DFT results

Calculations on the reaction O(surface) + 1/2 S2(g) → S(surface) + 1/2 O2(g) on originally bare a-Al<sub>2</sub>O<sub>3</sub> slab with 7.2 S atoms/nm² substituted on O sites (1.11 nm² cell) with rev-vdW-DF2//r2SCAN+rVV10 (remark: not checked against measurements; a rebuilt layer, which a real surface needn't reach; one patch of a glass that a learned potential made) yield an integral reaction energy at this coverage, averaged from zero coverage of 2.26 eV.